DFT results

GGA-PBEsol gives inverse spinel Mg2TiO4 [Imma, #74] (under biaxial strain of -1.5% in the (010) plane) (remark: doubtful) a hole eff. mass (directional harmonic avg.) of 1.682 m₀.
r²SCAN gives tetragonal Fe4Ni5 [I4/m, #87] (5 GPa) a density of electronic states g(E) within roughly 0.2 eV on either side of the Fermi level of 0.809 states/eV per atom, a spin polarisation near the Fermi level of -63.36 % and a largest single-site spin moment (m_max) of 2.897 μB.
MEAM (force field) gives MnFe2Ni8 [C2/m] (+3.6% uniaxial strain along [100]) a volume per atom of 11.4 Å³ per atom.
SevenNet-0 (machine-learned potential) predicts that ReCo2Si [Fm-3m] has a formation energy of -0.13 eV/atom.